First-principles data

With DFT-r2SCAN, we obtain for MnZnGa<sub>2</sub> [P4/mmm] a net magnetic moment μ of 0.0 Bohr magnetons per atom. With DFT-r2SCAN, we obtain for CaCuO2 [P21/m] a net magnetic moment μ of 0.0 Bohr magnetons per atom. With DFT-r2SCAN, we obtain for Sc<sub>5</sub>Si<sub>2</sub>S<sub>2</sub> [Cmce] a net magnetic moment μ of 0.2 Bohr magnetons per atom. With DFT-r2SCAN, we obtain for Ba<sub>2</sub>RhIr<sub>3</sub>Sb<sub>4</sub> [P-4m2] a net magnetic moment μ of 0.1 Bohr magnetons per atom. With DFT-r2SCAN, we obtain for ZrFe<sub>5</sub>Si<sub>3</sub> [P4/mmm] a net magnetic moment μ of 0.0 Bohr magnetons per atom. Calculations on RbPbPdF<sub>6</sub> [Imma] with DFT-r2SCAN yield a net magnetic moment μ of 0.0 Bohr magnetons per atom. With DFT-r2SCAN, we obtain for La3CuSn2 [Pnma] a net magnetic moment μ of 0.3 Bohr magnetons per atom. With r²SCAN+rVV10, we obtain for K<sub>2</sub>NaCu<sub>2</sub>Cl<sub>6</sub> [C2/m] a net magnetic moment μ of 0.1 Bohr magnetons per atom. With r²SCAN+rVV10, we obtain for HgUI6 [P-1] a net magnetic moment μ of 0.2 Bohr magnetons per atom. With r²SCAN+rVV10, we obtain for Rb<sub>4</sub>LiPa<sub>3</sub>S<sub>8</sub> [R-3m] a net magnetic moment μ of 0.2 Bohr magnetons per atom. With r²SCAN+U, we obtain for NaTlPuF<sub>6</sub> [P-31c] a net magnetic moment μ of 0.4 Bohr magnetons per atom. Calculations on Pa3IBr7 [P3m1] with r²SCAN+rVV10 yield a net magnetic moment μ of 0.5 Bohr magnetons per atom. With DFT-r2SCAN, we obtain for BaCoZn<sub>3</sub> [Pm-3m] a net magnetic moment μ of 0.0 Bohr magnetons per atom. With DFT-r2SCAN, we obtain for TiIrGe [Ima2] a net magnetic moment μ of 0.2 Bohr magnetons per atom. With DFT-r2SCAN, we obtain for RbBaPuO<sub>4</sub> [I4mm] a net magnetic moment μ of 0.0 Bohr magnetons per atom. With r²SCAN+rVV10, we obtain for CsCrSe3 [P-1] a net magnetic moment μ of 0.0 Bohr magnetons per atom. With DFT-r2SCAN, we obtain for Na2EuF6 [Amm2] a net magnetic moment μ of 0.6 Bohr magnetons per atom. With DFT-r2SCAN, we obtain for Sc4Mn4Si7 [I4/mmm] a net magnetic moment μ of 0.0 Bohr magnetons per atom. Calculations on Zr<sub>4</sub>PdGa [P4/mcc] with DFT-r2SCAN yield a net magnetic moment μ of 0.0 Bohr magnetons per atom. Calculations on Ni<sub>2</sub>Pd<sub>6</sub>Au<sub>3</sub> [P-1] with DFT-r2SCAN yield a net magnetic moment μ of 0.3 Bohr magnetons per atom. With DFT-r2SCAN, we obtain for PuPdPt<sub>2</sub> [P4/mmm] a net magnetic moment μ of 0.0 Bohr magnetons per atom. Calculations on C<sub>4</sub>H<sub>14</sub>CuK<sub>2</sub>N<sub>6</sub>O<sub>8</sub> [P2<sub>1</sub>/c] with r²SCAN+rVV10 yield a net magnetic moment μ of 0.0 Bohr magnetons per atom. With r²SCAN+U, we obtain for Co<sub>3</sub>O<sub>2</sub>F<sub>4</sub> [P-1] a net magnetic moment μ of 0.1 Bohr magnetons per atom. With r²SCAN+U, we obtain for Cs3MnO4 [Imm2] a net magnetic moment μ of 0.2 Bohr magnetons per atom. With DFT-r2SCAN, we obtain for Na2RhNpSe4 [P2/m] a net magnetic moment μ of 0.0 Bohr magnetons per atom. Calculations on SrPtGeO<sub>6</sub> [P-31c] with DFT-r2SCAN yield a net magnetic moment μ of 0.0 Bohr magnetons per atom. Calculations on Fe<sub>2</sub>Ni<sub>3</sub>Pd<sub>2</sub> [C2/m] with DFT-r2SCAN yield a net magnetic moment μ of 1.3 Bohr magnetons per atom. With DFT-r2SCAN, we obtain for BaSr<sub>2</sub>Au [R3m] a net magnetic moment μ of 0.0 Bohr magnetons per atom. With DFT-r2SCAN, we obtain for Mg2Fe3P [R-3m] a net magnetic moment μ of 0.0 Bohr magnetons per atom. Calculations on CsSrPuBr6 [P-31c] with r²SCAN+U yield a net magnetic moment μ of 0.6 Bohr magnetons per atom. Calculations on BaMg<sub>4</sub>Ag<sub>2</sub>Zn [R-3m] with DFT-r2SCAN yield a net magnetic moment μ of 0.0 Bohr magnetons per atom. With DFT-r2SCAN, we obtain for TiMnAs2 [P-3m1] a net magnetic moment μ of 1.1 Bohr magnetons per atom.